| Crystal | Case | Functional | Remark | Result |
|---|---|---|---|---|
| clean (0001) facet of Co | reaction [C4H9O3P]H* + Ru(EtCp)2 → [C4H9O3P]Ru(EtCp)* + EtCpH (Ru(EtCp)2 = bis(ethylcyclopentadienyl)ruthenium) at a full inhibitor layer of butylphosphonic acid (bound by BuPO3H2 → PC4H10O3* + ½ H2; 5.4 per nm²), less one molecule per cell,, surface cell area 1.47 nm², p = 10 Pa | transition-state theory on r²SCAN+rVV10 | not checked against measurements; from a constrained structure, not a true saddle; with estimated vibrations | log10 of the pre-exponential factor for the reaction from the adsorbed state in s⁻¹ at 250 °C 13.1; log10 of the rate constant from the adsorbed state in s⁻¹ at 250 °C -21.9 |
| clean TiN(100) surface | reaction MoO2Cl2 → MoO2Cl* + Cl* at a full inhibitor layer of CF3C2H4SH (bound by CF3C2H4SH → C3H4SF3* + ½ H2; 5.6 per nm²), surface cell area 1.78 nm², p = 10 Pa | transition-state theory on r²SCAN+rVV10 | not checked against measurements; from a constrained structure, not a true saddle; its electronic state is in doubt; the top may be a constrained point on the way into the layer; with estimated vibrations | log10 of the pre-exponential factor for the reaction from the adsorbed state in s⁻¹ at 400 °C 10.9; log10 of the rate constant from the adsorbed state in s⁻¹ at 400 °C -15.2 |
| methylated a-SiO₂ slab modeling SiOCH, bearing 2.8 Si-CH₃ groups and 1.4 OH groups per nm² | reaction O-[C3H9Si]* + Mn(iPr-amd)2 → O-Mn(iPr-amd)* + [C3H9Si]iPr-amd (Mn(iPr-amd)2 = bis(N,N'-diisopropylacetamidinato)manganese) at a full inhibitor layer of (dimethylamino)trimethylsilane (bound by SiMe3(NMe2) + H* → SiC3H9* + C2H7N; 0.7 per nm²), surface cell area 1.45 nm², p = 10 Pa | transition-state theory on r²SCAN+rVV10 | not checked against measurements; one patch of a glass that a learned potential made; the slab may have a lower form; with estimated vibrations | log10 of the pre-exponential factor for the reaction from the adsorbed state in s⁻¹ at 250 °C 9.3; log10 of the rate constant from the adsorbed state in s⁻¹ at 250 °C -11.2 |
| (110) face of tungsten with a half monolayer of atomic oxygen adsorbed in threefold hollow positions (2×1 periodicity) | reaction RuCp2 → Ru(C5H5)* + C5H5* (RuCp2 = bis(cyclopentadienyl)ruthenium), surface cell area 1.13 nm², p = 10 Pa | transition-state theory on r²SCAN+rVV10 | this method missed its lab check on sticking probabilities; a lower path may exist; the saddle may be that of another motion; with estimated vibrations | log10 of the pre-exponential factor for the reaction from the adsorbed state in s⁻¹ at 250 °C 12.1; log10 of the rate constant from the adsorbed state in s⁻¹ at 250 °C -2.8 |
| surface-hydroxylated (1̄11)-oriented monoclinic HfO₂ carrying 2.3 terminally bound and 2.3 bridged OH per nm² | reaction Ru(EtCp)2 → Ru(EtCp)* + EtCp* (Ru(EtCp)2 = bis(ethylcyclopentadienyl)ruthenium), surface cell area 1.31 nm², p = 10 Pa | transition-state theory on r²SCAN+rVV10 | this method missed its lab check on sticking probabilities; with estimated vibrations | log10 of the pre-exponential factor for the reaction from the adsorbed state in s⁻¹ at 250 °C 12.7; log10 of the rate constant from the adsorbed state in s⁻¹ at 250 °C -12.2 |
| clean (111) facet of Cu | reaction [C8H17O3P]H* + Hf(NMe2)4 → [C8H17O3P]Hf(NMe2)3* + HNMe2 (Hf(NMe2)4 = tetrakis(dimethylamido)hafnium) at a full inhibitor layer of octylphosphonic acid (bound by OctPO3H2 → PC8H18O3* + ½ H2; 5.4 per nm²), surface cell area 1.48 nm², p = 10 Pa | transition-state theory on r²SCAN+rVV10 | not checked against measurements; from a constrained structure, not a true saddle; with estimated vibrations | log10 of the pre-exponential factor for the reaction from the adsorbed state in s⁻¹ at 250 °C 9.9; log10 of the rate constant from the adsorbed state in s⁻¹ at 250 °C -79.1 |
| clean (0001) facet of Ru | reaction [C9H21NO3Si]H* + Ru(EtCp)2 → [C9H21NO3Si]Ru(EtCp)* + EtCpH (Ru(EtCp)2 = bis(ethylcyclopentadienyl)ruthenium) at a full inhibitor layer of (3-aminopropyl)triethoxysilane (bound by APTES → SiC9H22NO3* + ½ H2; 1.3 per nm²), surface cell area 1.57 nm², p = 10 Pa | transition-state theory on r²SCAN+rVV10 | not checked against measurements; from a constrained structure, not a true saddle; with estimated vibrations | log10 of the pre-exponential factor for the reaction from the adsorbed state in s⁻¹ at 250 °C 12.8; log10 of the rate constant from the adsorbed state in s⁻¹ at 250 °C -11.6 |
| amorphous RuO₂ film on Ru(0001) bearing 3.8 OH/nm² (model of the native oxide on Ru) | reaction Ru(EtCp)2 → C14H17Ru* + H* (by C-H scission; Ru(EtCp)2 = bis(ethylcyclopentadienyl)ruthenium) at a full inhibitor layer of bis(dimethylamino)dimethylsilane (bound by SiMe2(NMe2)2 + H* → SiC4H12N* + C2H7N; 1.9 per nm²), surface cell area 1.57 nm², p = 10 Pa | transition-state theory on r²SCAN+rVV10 | not checked against measurements; an unconfirmed saddle; one patch of a glass that a learned potential made; with estimated vibrations | log10 of the pre-exponential factor for the reaction from the adsorbed state in s⁻¹ at 250 °C 13.5; log10 of the rate constant from the adsorbed state in s⁻¹ at 250 °C -13.6 |